1. α-lithium boron nitride, ion: Li, by: vacancy, directions: 3: r²SCAN+rVV10 (on a learned potential's structures, which DFT didn't relax again where its forces were small, with any size correction from that potential's own relaxations) migration barrier E_m for 3D Li diffusion by the vacancy mechanism 0.44 eV
2. Li3O(OH) (space group Ima2, orthorhombic), ion: Li, by: vacancy, directions: 3: rev-vdW-DF2 (on a learned potential's structures, which DFT didn't relax again where its forces were small, with any size correction from that potential's own relaxations) migration barrier E_m for 3D Li diffusion by the vacancy mechanism 0.57 eV
3. LiCl·H2O (space group Pmma, orthorhombic), ion: Li, by: vacancy, directions: 3: r²SCAN (on a learned potential's structures, which DFT didn't relax again where its forces were small, with any size correction from that potential's own relaxations) migration barrier E_m for 3D Li diffusion by the vacancy mechanism 0.44 eV
4. LiBO2 (lithium metaborate) (space group I-42d, tetragonal), ion: Li, by: vacancy, directions: 3: r²SCAN (on a learned potential's structures, which DFT didn't relax again where its forces were small, with any size correction from that potential's own relaxations) migration barrier E_m for 3D Li diffusion by the vacancy mechanism 0.19 eV